First-principles data

Within r²SCAN+rVV10, Sr₂InSbS₅ (Cmc2₁, #36) (remark: has imaginary modes) is found to have a most negative phonon frequency of -70 cm-1, a maximum phonon frequency of 363 cm-1 and a frequency of the uppermost LO branch as q → 0 of 362 cm-1.

SnCN₂ (P6₃/mmc, #194) was studied in DFT (r2SCAN) (remark: has imaginary modes), where its most negative phonon frequency equals -284 cm-1.

Within DFT (r2SCAN), CaRhF₅ (C2/c, #15) (remark: has imaginary modes) is found to have a most negative phonon frequency of -47 cm-1, a maximum phonon frequency of 670 cm-1 and a frequency of the uppermost LO branch as q → 0 of 670 cm-1.

Ba₂YF₇ (C2/c, #15) was studied in DFT (r2SCAN) (remark: has imaginary modes), where its most negative phonon frequency equals -17 cm-1, its maximum phonon frequency equals 438 cm-1 and its frequency of the uppermost LO branch as q → 0 equals 438 cm-1.

Within r²SCAN+rVV10, Cs₅NaBi₂ (P6₃/mmc, #194) (remark: has imaginary modes) is found to have a most negative phonon frequency of -11 cm-1.

Within DFT (r2SCAN), Dion–Jacobson perovskite RbSr₂Nb₃O₁₀ (remark: has imaginary modes) is found to have a most negative phonon frequency of -178 cm-1 and a maximum phonon frequency of 947 cm-1.

InSbF₆ (C2/m, #12) was studied in DFT (r2SCAN) (remark: has imaginary modes), where its most negative phonon frequency equals -85 cm-1 and its maximum phonon frequency equals 556 cm-1.

Within r²SCAN+rVV10, CsBr₂F (P4/mmm, #123) (remark: has imaginary modes) is found to have a most negative phonon frequency of -28 cm-1, a maximum phonon frequency of 323 cm-1 and a frequency of the uppermost LO branch as q → 0 of 299 cm-1.

RbMgRhF₆ (Imma, #74) was studied in DFT (r2SCAN) (remark: has imaginary modes), where its most negative phonon frequency equals -21 cm-1, its maximum phonon frequency equals 635 cm-1 and its frequency of the uppermost LO branch as q → 0 equals 629 cm-1.

Within DFT (r2SCAN), Mg₃Ir (P6₃/mmc, #194) (remark: has imaginary modes) is found to have a most negative phonon frequency of -61 cm-1 and a maximum phonon frequency of 357 cm-1.

Within DFT (r2SCAN), Ba₄ZrTi₃O₁₂ (I4mm, #107) (remark: has imaginary modes) is found to have a most negative phonon frequency of -234 cm-1 and a maximum phonon frequency of 794 cm-1.

Within r²SCAN+rVV10, Au₂RuF₈ (P-1, #2) (remark: has imaginary modes) is found to have a most negative phonon frequency of -40 cm-1.

K₂LiIrCl₆ (P-3m1, #164) was studied in r²SCAN+rVV10 (remark: has imaginary modes), where its most negative phonon frequency equals -12 cm-1, its maximum phonon frequency equals 385 cm-1 and its frequency of the uppermost LO branch as q → 0 equals 385 cm-1.

BaSrCaMoO₆ (F-43m, #216) was studied in DFT (r2SCAN) (remark: has imaginary modes), where its most negative phonon frequency equals -153 cm-1 and its maximum phonon frequency equals 833 cm-1.

Within DFT (r2SCAN), SrCaGeS₄ (P2₁/m, #11) (remark: has imaginary modes) is found to have a most negative phonon frequency of -72 cm-1, a maximum phonon frequency of 458 cm-1 and a frequency of the uppermost LO branch as q → 0 of 458 cm-1.

Within r²SCAN+rVV10, SrSnSeS (Pmm2, #25) (remark: has imaginary modes) is found to have a most negative phonon frequency of -57 cm-1, a maximum phonon frequency of 242 cm-1 and a frequency of the uppermost LO branch as q → 0 of 231 cm-1.

Within DFT (r2SCAN), gamma-GdH₃ (remark: has imaginary modes) is found to have a most negative phonon frequency of -158 cm-1.

Sb₂S₃ (R-3m, #166) was studied in r²SCAN+rVV10 (remark: has imaginary modes), where its most negative phonon frequency equals -56 cm-1 and its maximum phonon frequency equals 291 cm-1.

Within DFT (r2SCAN), La2BiO5 (P21/c) (remark: has imaginary modes) is found to have a most negative phonon frequency of -350 cm-1.

SrPtCl₆ (R-3m, #166) was studied in r²SCAN+rVV10 (remark: has imaginary modes), where its most negative phonon frequency equals -58 cm-1 and its maximum phonon frequency equals 366 cm-1.

Within DFT (r2SCAN), Pr₂Fe₂O₃S₂ (I4/mmm, #139) (remark: has imaginary modes) is found to have a most negative phonon frequency of -16 cm-1 and a maximum phonon frequency of 566 cm-1.

Within r²SCAN+U, Ag2VF6 (P42/mnm) (remark: has imaginary modes) is found to have a most negative phonon frequency of -40 cm-1, a maximum phonon frequency of 654 cm-1 and a frequency of the uppermost LO branch as q → 0 of 654 cm-1.

BaTeSe₂ (Pm, #6) was studied in r²SCAN+rVV10 (remark: has imaginary modes), where its most negative phonon frequency equals -104 cm-1.

Within r²SCAN+rVV10, GeV₄Te₈ (F-43m, #216) (remark: has imaginary modes) is found to have a most negative phonon frequency of -171 cm-1 and a maximum phonon frequency of 250 cm-1.

(NH₄)₂B₁₂H₁₂ (Fm-3, #202) was studied in r²SCAN+rVV10 (remark: has imaginary modes), where its most negative phonon frequency equals -126 cm-1, its maximum phonon frequency equals 3430 cm-1 and its frequency of the uppermost LO branch as q → 0 equals 3428 cm-1.

Within r²SCAN+rVV10, LaHgTc₂O₈ (P-3m1, #164) (remark: has imaginary modes) is found to have a most negative phonon frequency of -23 cm-1.

Within r²SCAN+rVV10, TeS₂O₈ (C2/m, #12) (remark: has imaginary modes) is found to have a most negative phonon frequency of -150 cm-1, a maximum phonon frequency of 1364 cm-1 and a frequency of the uppermost LO branch as q → 0 of 1361 cm-1.

Within r²SCAN+rVV10, VP₂Se₆ (R3, #146) (remark: has imaginary modes) is found to have a most negative phonon frequency of -212 cm-1.

Within DFT (r2SCAN), Cu₃(AsF₆)F₆ (Im-3m, #229) (remark: has imaginary modes) is found to have a most negative phonon frequency of -84 cm-1.

Within DFT (r2SCAN), KBiF₆ (Ia-3, #206) (remark: has imaginary modes) is found to have a most negative phonon frequency of -27 cm-1, a maximum phonon frequency of 589 cm-1 and a frequency of the uppermost LO branch as q → 0 of 589 cm-1.

Within DFT (r2SCAN), LuYO₃ (P6₃/mmc, #194) (remark: has imaginary modes) is found to have a most negative phonon frequency of -84 cm-1, a maximum phonon frequency of 654 cm-1 and a frequency of the uppermost LO branch as q → 0 of 653 cm-1.

Within DFT (r2SCAN), SrInGaF₆ (P312, #149) (remark: has imaginary modes) is found to have a most negative phonon frequency of -39 cm-1, a maximum phonon frequency of 510 cm-1 and a frequency of the uppermost LO branch as q → 0 of 505 cm-1.